Relaxed structures from a DFT study of the gas-phase ligand exchange TaCp(CO)4 + AlH3 → TaH(CO)4 + AlH2Cp

They can include metastable forms and fragments. Learned potentials proposed many of the starting structures.

A free molecule (4 C, 1 H, 4 O and 1 Ta atoms, singlet), relaxed in ωB97X-D3(BJ):
10
pbc="F F F"
Ta 0.521 0.463 0.752
C -1.536 0.485 0.523
O -2.68 0.528 0.442
C 1.353 -0.647 -0.786
O 1.863 -1.251 -1.617
C 0.027 1.31 -1.072
O -0.221 1.825 -2.067
C -0.21 -1.473 0.81
O -0.593 -2.552 0.892
H 1.475 1.311 2.125

The reactants' complex (1 Al, 9 C, 8 H, 4 O and 1 Ta atoms, singlet), relaxed in ωB97X-D3(BJ):
23
pbc="F F F"
Ta -0.331 -0.831 0.126
C 0.781 -0.404 2.224
H 1.582 -1.05 2.585
C 0.939 0.739 1.386
H 1.875 1.129 0.986
C -0.352 1.307 1.175
H -0.565 2.199 0.586
C -1.3 0.512 1.884
H -2.374 0.69 1.936
C -0.599 -0.541 2.533
H -1.042 -1.313 3.161
C 1.248 -2.06 -0.529
O 2.124 -2.693 -0.902
C 0.224 -0.161 -1.679
O 0.577 0.336 -2.691
C -1.156 -2.787 0.08
O -1.604 -3.837 0.084
C -2.075 -0.652 -1.041
O -3.006 -0.521 -1.692
Al 1.216 2.322 -2.589
H 1.599 2.581 -4.108
H -0.142 2.935 -2.004
H 2.381 2.1 -1.513

An intermediate (1 Al, 9 C, 8 H, 4 O and 1 Ta atoms, singlet), relaxed in ωB97X-D3(BJ):
23
pbc="F F F"
Ta -0.198 -0.494 -0.893
C 0.392 1.09 2.129
H 0.564 1.118 3.212
C 1.44 1.059 1.141
H 2.477 0.772 1.324
C 0.924 1.553 -0.065
H 1.52 1.816 -0.938
C -0.481 1.832 0.132
H -1.146 2.327 -0.577
C -0.786 1.572 1.479
H -1.758 1.716 1.954
C 1.437 -1.044 -2.028
O 2.358 -1.332 -2.65
C -0.253 0.544 -2.708
O -0.323 1.093 -3.713
C -0.267 -2.566 -1.17
O -0.302 -3.702 -1.311
C -1.959 -0.995 -1.854
O -2.934 -1.245 -2.407
Al -0.051 -0.983 2.292
H -1.302 -1.092 3.263
H -0.651 -1.278 0.799
H 1.298 -1.762 2.59
